Simulation summary

the reaction Al(CH3CH(CH2)CH3)(EtCp)* → Al(CH3CH(CH2)CH3)* + (EtCp)* on Al-terminated RuAl(100) by harmonic transition-state theory on rev-vdW-DF2 (remark: this method missed its lab check on barriers) → log₁₀ of the forward rate constant kf (s⁻¹) at 200 °C 3.7, log₁₀ of the forward rate constant kf (s⁻¹) at 300 °C 5.4, log₁₀ of the forward rate constant kf (s⁻¹) at 400 °C 6.6, log10(k_rev/s⁻¹) at 300 °C, per site at unit coverages 7.0
F⁺ fragment ion production via e⁻ + WF₃ → WF₂ + F⁺ + 2e⁻ in the gas phase by PBE0-D3(BJ)//ωB97X-D3(BJ) (remark: not checked against measurements; a ground state's spin is unsure) → thermochemical onset at 0 K 22.85 eV
a 2-atom Sn cluster on hydroxylated α-Al2O3(0001), with 15.3 bridging OH per nm², lowest form found, unreacted with the surface by PBEsol (remark: the same calculation in r2SCAN+rVV10 missed its lab check) → energy gain per atom on clustering of isolated adatoms (positive if clustering is favourable) 0.93 eV, detachment energy of one atom to an isolated adatom 1.87 eV
non-crystalline Ga-Zn oxide of metal composition Ga:Zn = 5:1, Ga atom (neighbours O at 1.88, 1.89, 1.92, 2.02 and 2.30 Å; H at 1.90 Å; nearest metal Zn at 2.84 Å; 1.9 Å from the defect) at an O vacancy holding one H (charge 0; as H on metal; the missing O was bonded to 3 Ga; nearest metals Ga at 1.8 Å, Ga at 2.0 Å, Ga at 2.1 Å, Ga at 3.2 Å and Ga at 3.4 Å) by r²SCAN (remark: a learned potential made the glass; it may ionize in a larger cell; this form is never the stable one in HSE06) → l = 0 component of the spin population in the atom's PAW augmentation sphere 0.005 electrons, p-projected spin density integrated over the atomic PAW sphere 0.006 electrons, d component of the site-projected spin magnetisation (PAW sphere) 0.001 electrons
the gas-phase protolysis SiH2Cl2 + CH3CH(CH3)OH → SiHCl2OCH(CH3)2 + H2 by ωB97X-D3(BJ) → d(Si–O) of the new bond in the first product 1.61 Å, Mayer bond order of the new Si-O bond in the first product 1.27, Hirshfeld charge of Si in the first product 0.41 e, new H-H bond length (product 2) 0.76 Å, MBO(H–H) for the new bond in product 2 1.00
the reaction CH3N(CH2)CH2C(CH2)O* → CH2C(CH2)O* + CH3NCH2* on Cu(111) by r2SCAN+rVV10//rev-vdW-DF2 (remark: not checked against measurements) → reaction energy at infinite separation of the adsorbed species 0.05 eV
orthorhombic (Pca2_1) Hf₀.₅Zr₀.₅O₂(001) ferroelectric capacitor with Mo(110) electrodes at zero bias, 8 cation planes thick, ordered alloy, bcc Mo strained to fit the film, abrupt single-domain model, polarization counted from cubic fluorite, with Al in place of all the outermost cations and 1/2 O removed for each outermost cation at its top interface, at the bottom electrode by TASK on r2SCAN+rVV10 geometries (remark: the same calculation in r2SCAN+rVV10 missed its lab check; includes any change in the interface's bonding) → n-type Schottky barrier for P away from the electrode relative to P toward it 0.06 eV
gas-phase dissociation GeMe3(iPr) → GeMe2(iPr) + CH3 by ωB97M-V//ωB97X-D3(BJ) (remark: not checked against measurements) → BDE(0 K) 3.44 eV
β-Ga2O3 (C2/m), vacancy of Ga next to interstitial H, charge -1, spin 1/2, on the Ga site with 4 O at a mean 1.84 Å, about Cs symmetry, nucleus: Ga with 4 O at 1.82 to 1.86 Å, 4.27 Å from the atom with the most spin by HSE06 (remark: the isotropic part lacks core polarization) → ⁶⁹Ga principal hyperfine coupling constant (smallest in magnitude) -3.29 MHz, intermediate-magnitude principal value of the ⁶⁹Ga hyperfine tensor -4.44 MHz, ⁶⁹Ga principal hyperfine coupling constant (largest in magnitude) -4.46 MHz
the reaction SiIN(C(CH3)(NCH3))(CH3)* → SiN(C(CH3)(NCH3))(CH3)* + I* on Si-terminated IrSi(011) (axes b < a < c) by r2SCAN+rVV10//rev-vdW-DF2 (remark: not checked against measurements) → reaction energy at infinite separation of the adsorbed species -0.04 eV
solid Co(nbd)(C5H5), molecular solid, space group C2/c, 8 f.u. per primitive cell, ordered approximation to the disordered crystal by PBE0-D4//rev-vdW-DF2 (remark: the same calculation in rev-vdW-DF2 missed its lab check on differences between like compounds) → static energy of sublimation ΔE_sub, phonons and molecular vibrations excluded 78.6 kJ mol⁻¹, approximate solid-to-gas enthalpy change at 298 K (static energy change − 2RT) 73.6 kJ mol⁻¹, static sublimation energy (D4 dispersion term only) 88.0 kJ mol⁻¹
gas-phase reaction In(NEt2) → In + NEt2 by r2SCAN-D4//PBE0-D3(BJ) (remark: not checked against measurements; spin-orbit coupling is treated only roughly) → bond dissociation energy at 298 K (as an enthalpy) 231.1 kJ mol⁻¹
Si dangling bond back-bonded to two Si and one O near the interface of the HfO₂/SiO₂/Si(001) stack, 0.5 Å into the Si from interface 4, the lower (001) face of Si against SiO2, total charge 0, reaction: Si-H + NH3 → Si-NH2 + H2 by r2SCAN+rVV10 (remark: one path at one site in one model; the products have a lower arrangement; not checked against measurements) → FS energy vs. lone neutral passivated center and NH₃(g) -0.14 eV
gallium-doped tetragonal Hf₀.₅Zr₀.₅O₂ (space group P42/nmc) with Ga on 12.5% of its cation sites and compensating vacancies on 3.12% of its O sites, fully relaxed, single Hf₁₄Zr₁₄Ga₄O₆₂ SQS by r2SCAN+rVV10 (remark: not checked against measurements; the tetragonal cell is distorted, and is tetragonal only on average) → short lattice constant of the pseudocubic cell 5.045 Å, length of the middle pseudocubic axis 5.071 Å, longest pseudocubic axis 5.141 Å
cyclic adsorbate cyclo[C(CH₂CH₃)CH₂CH₂CHCHCH] on a Mo(110) slab by optB88-vdW//rev-vdW-DF2 (remark: the same calculation in rev-vdW-DF2 missed its lab check) → binding energy to the surface (negative if bound) -2.51 eV, energy of formation from CH₄(g) and H₂(g) 5.07 eV
H-covered Si(001)-2×1, band of the wag of GeH2 bonded to two Si (mixed with the twist of GeH2 bonded to two Si; 2 modes per cell) at the reacting site before the step H* + H* → H2(g) (with one atom from each of two neighbouring top atoms that aren't dimerised (GeH-H and GeH-H); each site atom also has an outer H), 2.4 nm² cell by r2SCAN+rVV10 → intensity-weighted harmonic frequency ΣI_iω_i/ΣI_i 594 1/cm, harmonic frequency with H replaced by D 426 1/cm
the reaction CH3CH* → CH3* + CH* on Si-terminated C54-TiSi2(111) by RPBE//rev-vdW-DF2 → activation energy (Ea) relative to the adsorbed reactant state 1.78 eV
non-polar orthorhombic (Pbcn) Hf0.75Zr0.25O2 with uncompensated vacancies on 1.56% of the O sites, stress-free, one quasi-random Hf24Zr8O63 cell by r²SCAN (remark: not checked against measurements) → ΔE vs. Pca2_1 53.1 meV per formula unit
W(110) (clean surface), surface W atom (bonded to 10 W, and to 2 C of the adsorbate; level with the adsorbate-free surface's top heavy atom; one of 2 alike) beside reacted hexafluorobutadiene (split into 3 × F (on W) and C4F3 (on W)), at a coverage of 0.88/nm² by r2SCAN on r2SCAN+rVV10 geometries (remark: other products may be lower) → ground-state Bader charge of W 0.36 e, Bader charge on core-ionised W, counting the hole's positive charge -0.23 e
gaseous Hf(GeH3)Cl3, name: trichloro(germyl)hafnium by ωB97M-V//ωB97X-D3(BJ) → ΔE_relax (cation, neutral geometry → cation geometry) -0.72 eV, energy change of the anion on relaxation from the neutral geometry -0.43 eV
an interstitial N2 molecule in amorphous InGaZnO4 (cooled at 270 K/ps), at a site beside a void where it rests at charge 0 as an N2 molecule, with N bonded to no metal, and N bonded to no metal, Fermi level at the conduction band minimum, against N2 gas by HISS (remark: a learned potential made the glass; not checked against measurements; without dispersion; one site in one model) → energy of formation for charge state 0 0.87 eV
wurtzite GaN with Ca on 25% of the cation sites and Ta on 12.5% of the cation sites, stress-free, one quasi-random Ga30Ca12Ta6N48 cell, uniform polarization reversal through the layered hexagonal structure by r2SCAN+rVV10 → volume per cation site (TS) 25.04 Å3, lattice parameter ratio c/a of the transition-state structure 1.298, calculated energy band gap (at the transition state) 1.58 eV
reaction 3 Al(CH3)3(g) + NiCl2(g) → NiAl(s) + 2 Al(CH3)2Cl(g) + 5 CH3(g) by r2SCAN+rVV10//rev-vdW-DF2 (remark: this method missed its lab check, putting depositions too far uphill) → E_elec(products) − E_elec(reactants) 3.23 eV, reaction free energy at 200 °C with each gas at 1 bar 1.04 eV, reaction free energy at 300 °C with each gas at 1 bar 0.66 eV, reaction free energy at 400 °C with each gas at 1 bar 0.29 eV
amorphous In-Ga-Zn oxide (In:Ga:Zn = 1:1:4), Zn atom (neighbours O at 2.02, 2.04, 2.08, 2.13, 2.35 and 2.36 Å; nearest metal Zn at 2.71 Å; 2.47 Å from the defect) at interstitial H (charge +1; as a hydroxyl; nearest metals Zn at 2.4 Å, Zn at 2.4 Å, Zn at 2.5 Å, Zn at 2.7 Å and Zn at 2.8 Å) by r²SCAN (remark: not checked against measurements; a learned potential made the glass; without the cell's charged background, about 0.2 eV higher per unit of positive charge; with the core hole its sign may differ) → Zn 1s XPS binding energy shift (initial-state approximation) referenced to the mean of all Zn sites in the defect-free film -0.53 eV, initial-state chemical shift of the Zn 1s XPS binding energy from the same atom's defect-free value -0.32 eV